At the r2SCAN level, Li31Zr16N31 (Cm) shows a density of 4.32 g/cm³, an energy above competing phases of 21 meV/atom and a cohesive energy of 4.99 eV/atom.
According to r²SCAN+rVV10, Rb6CuZnNb3Te12 (P-1) has a density of 4.63 g/cm³, an energy above competing phases of 37 meV/atom and a cohesive energy of 3.45 eV/atom.
At the r2SCAN level, Y3Pt (Pnma) shows a volume of 28.0 Å³ per atom.
At the r2SCAN level, Ho5Sc3Ir2Al2 (F-43m) (remark: 4f moments left out) shows a magnetic moment of 0.00 μB per atom.